DFT results

1. 1T-ZrSe₂ in P-3m1: G0W0@r2SCAN, with spin-orbit coupling where it matters, averaged at 300 K, over all directions mean effective mass of conduction electrons from one-shot GW 0.57 m_0
2. InSn2Cl5 in I4/mcm, (111) surface: r2SCAN+rVV10 surface energy σ 0.24 J/m²
3. Hf2TiSnC2 in P63/mmc: r²SCAN total magnetic moment per atom 0.00 μB/atom
4. BaCaMgWN4 in Pca21: r²SCAN total magnetic moment per atom 0.00 μB/atom